We ran DFT-r2SCAN on the (100) surface of Ta2WTiC4 (space group I-4m2) (8.8 Å film) and found that its mean nearest-neighbour distance is 2.097 Å, its separation of the film's two opposite outermost atomic planes is 6.790 Å and its minimum interatomic distance is 1.963 Å.
We ran DFT-r2SCAN on a neutral Cu vacancy in BaCuO2 (space group P3121) (36-atom cell, from the pure elements) and found that its formation energy is 1.58 eV.
We ran AM05 on Hg3Cd3MgTe7 (space group Cm, monoclinic) and found that its calculated energy gap between occupied and unoccupied states is 0.069 eV.
We ran optB88-vdW on V_Se[0] (site 3 of 3) in Zn7SSe6 (space group Imm2, orthorhombic) (28-atom cell, μi = μi(pure element)) (remark: doubtful: it includes the strain energy of another functional's geometry) and found that its formation energy is 3.50 eV.
When Mg_Ca[0] in LaMg2Ca (space group Fm-3m, cubic) (32-atom cell, μi = μi(pure element)) is calculated with PET-OMat-S (machine-learned potential), the formation energy is 0.17 eV.
We ran HISS on Sc4SiPS2 (100) (space group I-4m2, tetragonal) (film thickness 13.1 Å) and found that its density of states N(E) averaged over approximately EF ± 0.2 eV is 0.172 states/eV per atom.
When NiSrF6 (space group R-3m, rhombohedral) is calculated with DFT-r2SCAN, the formation energy per atom is -2.75 eV atom⁻¹.
We ran DFT (LDA) on the (100) surface of HfCoSi (space group P4/nmm) (9.2 Å film) (remark: doubtful: it includes the strain energy of another functional's geometry) and found that its surface energy σ is 2.92 J/m2.
We ran DFT-r2SCAN on Sn_As in Zn3AsCl3 (space group Pm, monoclinic) (1 of 4 replaced) and found that its total spin magnetic moment of the cell is 0.926 Bohr magnetons and its highest spin magnetic moment among all atomic sites is 0.140 Bohr magnetons.
We ran DFT-r2SCAN on Ne_i[0] in Y8SiAs4S3 (space group R-3m, rhombohedral) (32-atom host supercell) and found that its maximum displacement of a host atom from its unrelaxed position is 0.188 Å.
We ran HISS on 1T-PdSe2 (11-20) (space group P-3m1, trigonal) (film thickness 5.6 Å) (remark: doubtful: it includes the strain energy of another functional's geometry) and found that its surface energy σ is 0.77 J/m2.
We ran DFT-PBEsol on Y2Sb (100) (space group I4/mmm, tetragonal) (film thickness 6.6 Å) and found that its surface energy σ is 1.04 J/m2.
We ran DFT-r2SCAN on V_In[0] in In2Ag6Au (space group C2/m, monoclinic) (36-atom cell, μi = μi(pure element)) and found that its formation energy is 1.12 eV.
When Si_Ge in Co6BGe2 (space group P-62m, hexagonal) (1 of 6 replaced) is calculated with DFT-PBEsol, the energy of substitution is -0.92 eV.
We ran DFT-r2SCAN on Si substituting for P in Sn3PO4F3 (space group R3) (1 in 4) and found that its energy of substitution is 0.77 eV.
We ran DFT-HSE06 on V_S[0] in Cu3CsS2 (space group P-3m1, trigonal) (36-atom host supercell) and found that its calculated widest DOS gap near the Fermi level EF is 2.753 eV and its calculated energy gap between occupied and unoccupied states is 2.753 eV.